Simulation summary

With HSE06, we obtain for Fe substituting for Cu in La2CuO4 (space group Cmce) (1 in 4) an electronic DOS in a window of about ±0.4 eV centered on the Fermi energy of 0.002 states/eV per atom, a total spin moment per cell of 3 μ_B and a largest atomic spin magnetic moment of 3.371 μ_B.
Calculations on a neutral Hf vacancy (next to 3 P) in Hf4Bi2AsP (space group P-3m1) (32-atom cell) with PBEsol yield an electronic DOS in a window of about ±0.4 eV centered on the Fermi energy of 0.468 states/eV per atom.
With LDA, we obtain for As substituting for N in MgHf3N (space group Cmcm) (25% As) an electronic DOS in a window of about ±0.4 eV centered on the Fermi energy of 0.603 states/eV per atom.
With r²SCAN, we obtain for W_Mo in CuMoZr2 (space group Fm-3m) (1 out of 8) an electronic DOS in a window of about ±0.4 eV centered on the Fermi energy of 0.691 states/eV per atom.
Calculations on AuNiSb (space group F-43m) with SCAN+rVV10 yield an electronic DOS in a window of about ±0.4 eV centered on the Fermi energy of 0.542 states/eV per atom.
With r²SCAN, we obtain for Ir_Pd in Pd2Ti (space group I4/mmm) (1 out of 18) an electronic DOS in a window of about ±0.4 eV centered on the Fermi energy of 0.621 states/eV per atom.
With r²SCAN, we obtain for FeNi5B4 (space group C2/m) an electronic DOS in a window of about ±0.4 eV centered on the Fermi energy of 0.433 states/eV per atom, a degree of spin polarisation around E_F of -16.45 % and a largest atomic spin magnetic moment of 2.210 μ_B.
Calculations on In_Al (next to 8 Al and 4 Nb) in Al5NbTi2 (space group I4/mmm) (1 out of 25) with r²SCAN yield an electronic DOS in a window of about ±0.4 eV centered on the Fermi energy of 0.549 states/eV per atom.
Calculations on Ga2Pd2PtRh (space group Pmc2_1) with r²SCAN yield an electronic DOS in a window of about ±0.4 eV centered on the Fermi energy of 0.452 states/eV per atom.
With PBEsol, we obtain for Au_Pd (12-fold site) in CuP2Pd7 (space group Fmmm) (1 out of 21) (remark: doubtful: it relaxed to a cell whose proportions differ from the given one's by over 8%) an electronic DOS in a window of about ±0.4 eV centered on the Fermi energy of 0.458 states/eV per atom.
With PBEsol, we obtain for Ga_Sn in Ir2La3PtSn3 (space group P31m) (1 out of 9) an electronic DOS in a window of about ±0.4 eV centered on the Fermi energy of 0.515 states/eV per atom.
Calculations on Cd substituting for Mn in YMn2O6 (space group P-31m) (1 in 6) with r²SCAN yield an electronic DOS in a window of about ±0.4 eV centered on the Fermi energy of 0.440 states/eV per atom, a degree of spin polarisation around E_F of 94.43 %, a total spin moment per cell of 10 μ_B and a largest atomic spin magnetic moment of 2.418 μ_B.